compound; system; functional; Bader charge of Pd (ground state) [e]; Bader charge of Pd (with the core hole, counting its charge) [e]
uncovered (111) face of palladium; "surface Pd atom (bonded to 9 Pd, and to N of the adsorbate; 0.2 Å above the adsorbate-free surface's top heavy atom) beside intact adsorbed SiMe3(NMe2), coverage 0.95 per nm²"; r²SCAN on r²SCAN+rVV10 geometries; 0.10; 0.25